Computed values

Crystal, Space group, Case, Functional, Result
Zn4Hg3S7, I-4m2, "neutral S monovacancy (site 3 of 4), 28-atom cell", HSE, computed widest band gap in the vicinity of the Fermi level 1.868 eV; computed occupied-unoccupied gap 1.868 eV
InAl2BN4, P-42m, "neutral Al-on-In antisite, 32-atom cell", r²SCAN-L, computed widest band gap in the vicinity of the Fermi level 2.543 eV; computed occupied-unoccupied gap 2.543 eV
V2Se3, Cm, "Ti-on-vanadium substitution (site 2 of 3), 1 in 12", HSE, computed widest band gap in the vicinity of the Fermi level 0.763 eV; computed occupied-unoccupied gap 0.763 eV; total spin magnetic moment of the cell 23 μ_B; highest spin magnetic moment among all atomic sites 2.550 μ_B
O1-NiO2, P-3m1, -, vdW-DF-cx, computed widest band gap in the vicinity of the Fermi level 0.889 eV; computed occupied-unoccupied gap 0.889 eV